| Compound | Symmetry | System | Method | Remark | Result |
|---|---|---|---|---|---|
| (101) surface of α-cristobalite SiO2 with 4.9 Q³ silanols/nm² | - | loss peak (mostly the O-H stretch of weakly hydrogen-bonded OH bonded to Si; the lower in wavenumber of 2 such) in the infrared difference spectrum (after less before, reacting groups only, field normal to the surface, 20 cm-1 line width) of the step O-H* + HfCp(NMe2)3 → O-Hf(C5H5)(NMe2)2* + HNMe2, A_cell = 1.6 nm² | r2SCAN+rVV10 | such values missed their lab check in r2SCAN+rVV10; the product may have lower forms | harmonic wavenumber 3697 cm-1 |
| AlN | - | vacancy on the N sublattice next to a Si-on-Al substitution, charge -1, Cs symmetry, local vibrational mode: the 2nd highest of 2, in a phonon gap | RPBE at r2SCAN's lattice | its lab check passed, but had no case like this | harmonic wavenumber 592 cm-1 |
| β-Si3N4(0001) with 6.0 NH2 and 6.0 NH per nm² | - | band of the N-H stretch of weakly hydrogen-bonded NH2 bonded to Hf and Si (the lower in wavenumber of 2 such; one mode per cell) at the reacting site after the step N-H* + HfBr4 → N-HfBr3* + HBr, 1.5 nm² cell | DFT (PBEsol) | such values missed their lab check in r2SCAN+rVV10; the product may have lower forms | harmonic wavenumber 3182 cm-1 |
| GaAs | - | Zn-on-Ga substitution next to a N-on-As substitution, charge -1, C3v symmetry, local vibrational mode: the 2nd highest of 2 | RPBE at r2SCAN's lattice | - | harmonic vibrational frequency (64-site supercell, single k-point) 434 cm-1 |
| adsorbate-free Ru(0001) | - | band of the bend of CH bonded to two C and Co (mixed with the C-C stretch of CH bonded to two C and Co; the highest in wavenumber of 6 such; 2 modes per cell) at the reacting site after the step CoCp(CO)2 → Co(C5H5)(CO)* + CO*, A_cell = 1.0 nm² | r2SCAN+rVV10 | such values missed their lab check in r2SCAN+rVV10; the product may have lower forms | intensity-weighted harmonic frequency ΣI_iω_i/ΣI_i 1437 cm-1; ω_harm (D in place of H) 1319 cm-1 |
| Si(100)-(2×1) with the dangling bond of each dimer atom saturated by H | - | band of the rock of CH2 bonded to two C (mixed with the rock of CH3 bonded to C; one mode per cell) at the reacting site after the step Si-H* + Ru(EtCp)(dmpd) → Si-Ru(EtCp)* + Hdmpd (dmpd = 2,4-dimethylpentadienyl), A_cell = 1.2 nm² | DFT (PBEsol) | the product may have lower forms | harmonic wavenumber 751 cm-1 |
| adsorbate-free Mo(110) | - | band of the rock of CH3 bonded to O (2 modes per cell) at the reacting site before the step OMe* + H* → MeOH (earlier: MeOH dissociates at a bond to H), A_cell = 1.1 nm² | DFT (PBEsol) | such values missed their lab check in r2SCAN+rVV10 | intensity-weighted harmonic frequency ΣI_iω_i/ΣI_i 1114 cm-1 |
| m-ZrO2 | - | O self-interstitial next to a Ge-on-Zr substitution, charge +2, at a 3-fold site of O, C1 symmetry, local vibrational mode: the highest of 2, mainly a stretch of O-O | RPBE at r2SCAN's lattice | its lab check passed, but had no case like this | harmonic wavenumber 842 cm-1 |
| hydroxylated monoclinic HfO2(-111) slab carrying 2.3 bridging and 2.3 terminal OH groups per square nanometer | - | band of the Mo-O stretch of O bonded to three Hf and Mo (mixed with the Mo-O stretch of OH bonded to Hf and Mo; Hf-O stretch of O bonded to three Hf and Mo; one mode per cell) at the reacting site after the step O-MoF5* + H2O → O-MoF4(OH)* + HF (earlier: MoF6 binds at O-H and loses F as HF), A_cell = 1.3 nm² | r2SCAN+rVV10 | such values missed their lab check in r2SCAN+rVV10; other bonds also changed, which the equation doesn't show; the product may have lower forms | harmonic wavenumber 611 cm-1; ω_harm (D in place of H) 612 cm-1 |
| adsorbate-free Ir(111) | - | band of the skeletal bend at N bonded to two C and two Ir (mixed with the skeletal bend at Ir bonded to 9 Ir and N; antisymmetric Ir-N stretch of N bonded to two C and two Ir; the 2nd highest in wavenumber of 3 such; one mode per cell) at the reacting site after the step Ti(NMe2)4 → Ti(NMe2)3* + NMe2*, A_cell = 1.0 nm² | DFT (PBEsol) | such values missed their lab check in r2SCAN+rVV10; the product may have lower forms | harmonic wavenumber 417 cm-1 |
| Ge(100)-2×1 saturated with one SH and one H per dimer (SH groups aligned on one side of the row) | - | band of the rock of CH3 bonded to Si (mixed with the antisymmetric Si-C stretch of CH3 bonded to Si; bend of SH bonded to Ge; the 2nd highest in wavenumber of 3 such; 2 modes per cell) at the reacting site after the step S-H* + SiMe3(NMe2) → S-SiMe3* + HNMe2, A_cell = 1.3 nm² | rev-vdW-DF2 | the product may have lower forms | intensity-weighted harmonic frequency ΣI_iω_i/ΣI_i 738 cm-1 |
| GaN | - | vacancy on the Ga sublattice next to a Si-on-Ga substitution, charge 0, C1 symmetry, local vibrational mode: the 3rd highest of 7, mainly a stretch of N-Si | PBEsol at r2SCAN's lattice | the ground state's spin is unsure; may lie within the host's longitudinal optical band | harmonic wavenumber 730 cm-1 |
| adsorbate-free Rh(111) | - | band of the W-Cl stretch of Cl bonded to W (one mode per cell) at the reacting site after the step WCl5 → WCl4* + Cl*, A_cell = 1.0 nm² | r2SCAN+rVV10 | such values missed their lab check in r2SCAN+rVV10; the product may have lower forms | harmonic wavenumber 366 cm-1 |
| hydroxyl-terminated hexagonal La2O3(0001) with a surface OH density of 10.0 nm⁻² | - | band of the O-H stretch of weakly hydrogen-bonded OH bonded to three La (the lower in wavenumber of 2 such; one mode per cell) at the reacting site before the step O-H* + HfCl4 → O-HfCl3* + HCl, A_cell = 1.2 nm² | DFT (PBEsol) | such values missed their lab check in r2SCAN+rVV10; one of several forms of this termination | harmonic wavenumber 3501 cm-1 |
| ZnO | - | Na-on-Zn substitution next to a Ga-on-Zn substitution, charge 0, C1 symmetry, local vibrational mode: the highest of 3 found about its light atoms, mostly of atoms other than the defect's Na | HSE06 at r2SCAN's lattice | its lab check passed, but had no case like this; the defect has a further local mode, which wasn't calculated | harmonic wavenumber 681 cm-1 |
| C | Fd-3m | O on C's site next to Sn on C's site, charge -1, C1 symmetry, local vibrational mode: the only one, mainly a stretch of C-O | RPBE at r2SCAN's lattice | - | harmonic wavenumber 1478 cm-1 |
| amorphous Al2O3 with 7.2 OH/nm² | - | band of the O-H stretch of hydrogen-bonded OH bonded to two Al (the lower in wavenumber of 2 such; one mode per cell) at the reacting site after the step O-H* + HfCl4 → O-HfCl3* + HCl, A_cell = 1.1 nm² | DFT (PBEsol) | such values missed their lab check in r2SCAN+rVV10; one small patch, and a learned potential made the glass; other bonds also changed, which the equation doesn't show; the product may have lower forms | harmonic wavenumber 2524 cm-1 |
| c-In2O3 | - | O self-interstitial next to a Hf-on-In substitution, charge -1, C1 symmetry, local vibrational mode: the highest of 5 | r2SCAN meta-GGA | its lab check passed, but had no case like this | harmonic wavenumber 739 cm-1; harmonic vibrational frequency (80-site supercell, single k-point) 760 cm-1; harmonic wavenumber after ¹⁶O → ¹⁸O isotopic substitution of the defect's oxygen 727 cm-1; harmonic LVM frequency (¹⁸O instead of ¹⁶O on one atom 2.49 Å away from the defect oxygen) 728 cm-1 |
| GaSb | - | vacancy on the Sb sublattice next to a Si-on-Sb substitution, charge 0, C1 symmetry, local vibrational mode: the 2nd highest of 3 | RPBE at r2SCAN's lattice | - | harmonic vibrational frequency (64-site supercell, single k-point) 367 cm-1 |
| cubic Sc2O3 | Ia-3 | Mg on Sc's site next to interstitial H, charge 0, C1 symmetry, local vibrational mode: the 3rd highest of 3, a bend or wag of H across its bond to O | PBEsol at r2SCAN's lattice | - | harmonic wavenumber 964 cm-1 |
| HfZrO4 | Pc, no. 7 | Sc-on-Hf substitution next to a N-on-O substitution, polar orthorhombic phase, Hf and Zr in alternate (001) planes, charge +3, at a 3-fold site of O, C1 symmetry, local vibrational mode: the highest of 2 | r2SCAN meta-GGA | its lab check passed, but had no case like this | harmonic wavenumber 1121 cm-1; harmonic frequency ω with nitrogen-15 substituted for the defect's nitrogen-14 atom 1098 cm-1 |
| β-Ga2O3 | C2/m, no. 12 | Si-on-Ga substitution next to a Li-on-Ga substitution, charge +1, at a 4-fold site of Ga, C1 symmetry, local vibrational mode: the 3rd highest of 3, mainly a stretch of O-Si | PBEsol at r2SCAN's lattice | its lab check passed, but had no case like this; may lie within the host's longitudinal optical band | harmonic wavenumber 814 cm-1 |
| rutile SnO2 | - | H interstitial next to a N-on-O substitution, charge 0, Cs symmetry, local vibrational mode: the 2nd highest of 4, a bend or wag of H across its bond to N | HSE06 at r2SCAN's lattice | - | harmonic wavenumber 1223 cm-1 |
| zinc-blende InP | F-43m | Mg on In's site next to P on In's site, charge +1, Cs symmetry, local vibrational mode: the 3rd highest of 12 found about its light atoms | r2SCAN meta-GGA | further local modes may be missing | harmonic wavenumber 377 cm-1; harmonic vibrational frequency (64-site supercell, single k-point) 377 cm-1; ω_harm (²⁶Mg substituted for ²⁴Mg at the defect Mg) 371 cm-1 |